Simulation summary

hydroxylated m-HfO2(-111) (2.3 terminal and 2.3 bridging OH nm⁻²) after exchange of 3.1 OH nm⁻² for Br, reaction OH(surface) + 1/2 Br2(g) → Br(surface) + 1/2 O2(g) + 1/2 H2(g), surface area of 1.31 nm² per cell; r2SCAN+rVV10 (remark: not checked against measurements); mean reaction energy (from zero up to this coverage): 1.48 eV
O adsorbed on clean Cu(111), coverage 4.6 nm⁻², reaction O(g) → O(surface), surface area of 0.66 nm² per cell; r2SCAN+rVV10 (remark: this method missed its lab check); mean reaction energy (from zero up to this coverage): -4.73 eV
Cl-capped Si(100)-(2×1) dimer surface, one Cl per dimer atom, after F substitution of 3.4 Cl per square nanometre, reaction Cl(surface) + HF(g) → F(surface) + HCl(g), surface area of 1.18 nm² per cell; RPBE//r2SCAN+rVV10 (remark: r2SCAN+rVV10 missed its lab check on metals); mean reaction energy (from zero up to this coverage): -0.26 eV; mean reaction energy (from 1.7 per nm² up to this coverage): -0.25 eV
N adsorbed on clean Al(110), coverage 1.1 nm⁻², reaction NH3(g) → N(surface) + 3/2 H2(g), surface area of 0.90 nm² per cell; r2SCAN+rVV10 (remark: this method missed its lab check); mean reaction energy (from zero up to this coverage): -0.38 eV
AlN(10-10), with one OH on each top Al and one H on each top N, after replacing 1.1 OH per nm² by F, reaction OH(surface) + 1/2 F2(g) → F(surface) + 1/2 O2(g) + 1/2 H2(g), surface area of 0.93 nm² per cell; HSE06//r2SCAN+rVV10 (remark: not checked against measurements; the starting surface has a lower form); mean reaction energy (from zero up to this coverage): -0.75 eV
β-Si3N4(0001) carrying OH at 6.0 per nm² and NH at 6.0 per nm², with 2.0 OH per nm² converted to F, reaction OH(surface) + 1/2 F2(g) → F(surface) + 1/2 O2(g) + 1/2 H2(g), surface area of 1.50 nm² per cell; rev-vdW-DF2//r2SCAN+rVV10 (remark: not checked against measurements; the starting surface has a lower form); mean reaction energy (from zero up to this coverage): -0.64 eV
previously adsorbate-free (111) face of bixbyite-structure In2O3 carrying 4.5 hydrogen adatoms per square nanometer, reaction 1/2 H2(g) → H(surface), surface area of 1.78 nm² per cell; RPBE//r2SCAN+rVV10 (remark: not checked against measurements; a rebuilt layer, which a real surface needn't reach; electrons probably enter the slab's conduction band, so it's sensitive to the cell and method); mean reaction energy (from zero up to this coverage): -0.24 eV; mean reaction energy (from 2.3 per nm² up to this coverage): 0.00 eV
clean InP(110) surface after uptake of 2.7 F atoms/nm², reaction F(g) → F(surface), surface area of 1.47 nm² per cell; rev-vdW-DF2//r2SCAN+rVV10 (remark: r2SCAN+rVV10 missed its lab check on metals; a rebuilt layer, which a real surface needn't reach); mean reaction energy (from zero up to this coverage): -4.52 eV
fully dehydroxylated, siloxane-bridged α-quartz SiO2(0001) following uptake of 2.8 HCl/nm² on the clean surface, reaction HCl(g) → HCl(surface, split or whole), surface area of 1.44 nm² per cell; RPBE//r2SCAN+rVV10 (remark: not checked against measurements; a rebuilt layer, which a real surface needn't reach); mean reaction energy (from zero up to this coverage): -0.51 eV; mean reaction energy (from 1.4 per nm² up to this coverage): -0.35 eV